DFT results

- ordered W0.75Mo0.25Ge0.5Si1.5 [Pm], under uniaxial strain of +3% in the [010] direction, other dimensions fixed: DFT-r2SCAN DOS within ~0.4 eV of EF 0.130 states/eV per atom, energy difference ΔE with respect to the unstrained lattice 16.10 meV atom⁻¹, uniaxial tensile stress (negative in compression) 12.29 GPa
- InSbTe3 [Cmm2]: vdW-DF2 DOS within ~0.4 eV of EF 0.383 states/eV per atom
- calcium cobalt germanide CaCoGe [Pnma], at 6 gigapascals: AM05 DOS within ~0.4 eV of EF 0.720 states/eV per atom, enthalpy with the P4/nmm phase taken as zero 30.42 meV atom⁻¹
- tin titanium selenide SnTiSe4 [P-42c], lattice fixed to that of SnGeSe4: DFT-PBEsol DOS within ~0.4 eV of EF 0.241 states/eV per atom
- TaFe intermetallic [Pm-3m], parallel (FM) spin order: DFT-PBEsol DOS within ~0.4 eV of EF 0.826 states/eV per atom, spin polarisation near the Fermi level 58.68 %, largest local spin magnetic moment μ_spin 1.093 Bohr magnetons
- Mo3VS2Se6 [Pm], -2.4% equibiaxial strain in (001): vdW-DF-C09 DOS within ~0.4 eV of EF 0.303 states/eV per atom
- iron boride Fe3B [Pnma], uniaxial [001] strain of +1%: DFT-HSE06 DOS within ~0.4 eV of EF 0.317 states/eV per atom, spin polarisation near the Fermi level -28.83 %, largest local spin magnetic moment μ_spin 3.058 Bohr magnetons
- Ta6CoC3S6 [C2/m]: DFT (LDA) DOS within ~0.4 eV of EF 0.371 states/eV per atom, spin polarisation near the Fermi level 2.79 %, largest local spin magnetic moment μ_spin 0.648 Bohr magnetons
- ZrMnRh2 [P4/mmm]: DFT (LDA) DOS within ~0.4 eV of EF 0.560 states/eV per atom, largest local spin magnetic moment μ_spin 3.543 Bohr magnetons
- Ba4CuAgSi6 [Fmm2]: DFT-r2SCAN DOS within ~0.4 eV of EF 0.294 states/eV per atom, G_VRH 41.31 GPa, polycrystalline Young's modulus (Hill) 99.70 GPa, polycrystalline Poisson's ratio ν (Hill average) 0.207, vL (polycrystal) 4.859 km s⁻¹, polycrystalline transverse sound velocity 2.954 km s⁻¹
- FeIr3 [Pm-3m], +1.5% uniaxial strain along [110]: DFT-r2SCAN DOS within ~0.4 eV of EF 0.911 states/eV per atom, largest local spin magnetic moment μ_spin 3.116 Bohr magnetons
- Cu2ZnSnS4 [Ama2], +2.4% uniaxial strain along [100]: DFT-HSE06 DOS within ~0.4 eV of EF 0.127 states/eV per atom
- Co3GaAl2 intermetallic [I4/mmm], I4/mmm chemical order, 67% hetero-pairs: DFT-r2SCAN DOS within ~0.4 eV of EF 0.498 states/eV per atom, energy relative to the P4/mmm ordering 0.730 meV atom⁻¹
- Co2BC3 [Fmmm]: DFT (LDA) DOS within ~0.4 eV of EF 0.711 states/eV per atom
- iron iridium nitride FeIrN4 [P2_12_12]: HSEsol DOS within ~0.4 eV of EF 0.142 states/eV per atom
- zirconium tantalum selenide Zr3TaSe8 [P-3m1]: DFT (LDA) DOS within ~0.4 eV of EF 0.300 states/eV per atom